{"compound": "low-density non-crystalline InGaZnO4 (mass density 5.53 g/cm³)", "system": "Zn atom (bonded to 4 O; 3.70 Å from the defect) at interstitial H (charge +1; as a hydroxyl; nearest metals Zn at 2.4 Å, Ga at 2.6 Å, Ga at 2.6 Å, In at 3.1 Å and Zn at 3.2 Å)", "method": "r²SCAN", "remark": "such values missed their lab check; a learned potential made the glass", "⁶⁷Zn quadrupole coupling C_Q (eQV_zz/h) [MHz]": -21.4, "quadrupolar asymmetry parameter ηQ": 0.85}